Computed values

At the r²SCAN level, LiBaTeF (P4/nmm) shows a mean electron mass of 0.50 m_e.
According to optB88-vdW, Hf₂PtS₆ (C2/m) (external pressure of 6 GPa) (remark: doubtful) has a mean electron mass of 0.42 m_e.
According to vdW-DF-cx, Cd₃Mg₃SSe₅ (P3m1) has a mean electron mass of 0.14 m_e.
At the r2SCAN+D3(BJ) level, C₁₄H₈Se₂ (Pbca) shows a mean electron mass of 2.53 m_e.